First-principles data

compound	symmetry	functional	lowest DMFT plasmon energy E_p (most conductive polarization or polarization average) [eV]
Ti4O5	I4/m, No. 87	r²SCAN+DMFT at 600 K with no U on the anions, paramagnetic	3.37